Simulation summary

r2SCAN gives Li6GeBr8 (#225) an average Li vibrational frequency ω_av of 192 1/cm, an average Ge vibrational frequency ω_av of 116 1/cm and an average Br vibrational frequency ω_av of 88 1/cm.